{"formula": "SrNiAs2", "sg": "No. 15", "case": "P_As defect (4-fold site), 1 out of 16", "xc": "GGA-PBEsol", "substitution energy [eV]": -0.20}
{"formula": "ordered W0.5Mo0.5Pd2", "sg": "No. 123", "case": "Ta_W defect, 1 out of 9", "xc": "HSE06", "remark": "doubtful: it includes the strain energy of another functional's geometry", "substitution energy [eV]": -1.25}
{"formula": "RhNi3Al4", "sg": "No. 123", "case": "Pt_Rh defect, 1 out of 4", "xc": "r²SCAN+SOC", "substitution energy [eV]": 0.35}
{"formula": "LaCuHf2N4", "sg": "No. 63", "case": "S_N defect (next to 4 Hf), 1 out of 16", "xc": "GGA-PBEsol", "remark": "doubtful: two programs disagree under PBEsol", "substitution energy [eV]": 0.24}
{"formula": "HfZrSn", "sg": "No. 157", "case": "Na_Hf defect, 1 out of 9", "xc": "rev-vdW-DF2", "remark": "doubtful: it includes the strain energy of another functional's geometry", "substitution energy [eV]": 1.42}
{"formula": "KZn2BO3Br2", "sg": "No. 155", "case": "Cd_Zn defect, 1 out of 14", "xc": "vdW-DF2", "remark": "doubtful: it includes the strain energy of another functional's geometry", "substitution energy [eV]": 0.89}
{"formula": "MgPtSn", "sg": "No. 189", "case": "Al_Pt defect (next to 3 Mg and 6 Sn), 1 out of 9", "xc": "r²SCAN+rVV10", "remark": "doubtful", "substitution energy [eV]": 2.36}
{"formula": "C15 TiCr2", "case": "substitutional vanadium impurity at the Ti site, 1 out of 8", "xc": "GGA-PBEsol", "substitution energy [eV]": 0.37}